When a surface Si atom (bonded to 3 Si, and to F of the adsorbate; 0.3 Å below the adsorbate-free surface's top heavy atom; one of 2 alike) beside reacted F2 (split into 2 × F (on Si)) on bare Si(100), with buckled dimers (p(2×2)) (coverage 0.85 per nm²) is calculated with r²SCAN+rVV10 (remark: other products may be lower), the minimum Si–Si bond length is 2.36 Å, the maximum Si–Si bond length is 2.42 Å and the Si(surface)-F(adsorbate) bond distance is 1.61 Å. We ran r²SCAN+rVV10 on a surface Si atom (bonded to 2 Si and 3 Ti, and to N of the adsorbate; 0.1 Å above the adsorbate-free surface's top heavy atom) beside intact adsorbed NH2 on bare C54-TiSi2(001) (coverage 0.64 per nm²) (remark: the thin slab distorts; the surface is metastable, as it has a lower form) and found that its minimum Si–Si bond length is 2.51 Å, its maximum Si–Si bond length is 2.59 Å, its minimum Si–Ti bond length is 2.63 Å, its longest Si–Ti bond length is 2.89 Å and its Si(surface)-N(adsorbate) bond distance is 1.86 Å.